| Formula | Symmetry | Case | Method | Remark | Result |
|---|---|---|---|---|---|
| NiPtFe2 (110) surface | Pmmm | t_film = 6.3 Å | DFT (PBEsol) | - | magnetic moment 1.69 μB/atom |
| germanium(IV) sulfide | P42/nmc | sheet, 2-layer | PBE+D3(BJ) | - | mean distance to the nearest neighbour 2.250 Å; height between the outermost atoms 8.302 Å; mean spacing of the layers 5.449 Å |
| VTiSi4 (110) surface | F222 | t_film = 8.1 Å | r2SCAN meta-GGA | - | work function 4.14 eV |
| InAgAu3 (11-20) surface | P3m1 | t_film = 6.9 Å | PBE+D3(BJ) | doubtful: it includes the strain energy of another functional's geometry | surface energy 1.08 J/m2 |
| Mo3WN4 | Cm | tin dopant on a tungsten site (site 1 of 2), 1 out of 4 | PET-OMAD-S (machine-learned potential) | doubtful | substitution energy 3.98 eV |
| NiFe | - | (110) film, about 9 Å thick ({100} on the underlying cubic axes), with Cu for the outermost Fe | DFT (PBEsol) | - | magnetic moment 1.10 μB/atom |
| ScCd3 | - | (0001) film, about 7 Å thick, with Hg for the outermost Cd | DFT (PBEsol) | doubtful | density of states within about 0.2 eV of the Fermi level 0.569 states/eV per atom |
| GaInN2 | R3m | carbon dopant on a nitrogen site (next to 1 Ga and 3 In), 1 out of 14 | DFT (PBE) | - | substitution energy 3.13 eV |
| InCuSSe | R3m | - | PET-OMAD-S (machine-learned potential) | - | shear modulus (Hill average) 18.20 GPa; Young's modulus (Hill average) 49.45 GPa; elastic constant C11 100.0 GPa; elastic constant C12 47.81 GPa; elastic constant C13 32.15 GPa; elastic constant C33 100.8 GPa |
| LiNaS2 (010) surface | C2/m | t_film = 4.6 Å | HSE06@PBE | - | ionization potential 5.89 eV |
| Ga5InAsSb5 | Cm | - | DFT (PBE) | - | formation energy -0.16 eV/atom |
| Be4MgSSe4 | Imm2 | bromine dopant on a sulfur site, 1 out of 5 | DFT (PBE) | - | calculated widest gap near the Fermi level 2.452 eV; calculated gap between filled and empty levels 0.000 eV |